Calculated properties

According to DD-RSH-CAM, Au in an interstitial position in rhombohedral GaInO4Zn in R3m, no. 160 (remark: the guest may have taken a host atom's site; this charge state isn't settled) has a distance from the Au atom to its nearest neighbour, O (charge +3) of 1.94 Å.
At the DD-RSH-CAM level, an Au atom occupying a Sn lattice site in romarchite (OSn) shows a distance from the Au atom to its nearest neighbour, O (charge -1) of 2.94 Å, a displacement of the Au atom from the lattice site (charge -1) of 0.90 Å, a distance from the Au atom to its nearest neighbour, Sn (charge -2) of 3.01 Å and a displacement of the Au atom from the lattice site (charge -2) of 0.92 Å.
At the DD-RSH-CAM level, Au in an interstitial position in cubic O3Y2 in Ia-3, no. 206 (remark: the guest may have taken a host atom's site) shows a distance from the Au atom to its nearest neighbour, O (charge -1) of 2.34 Å.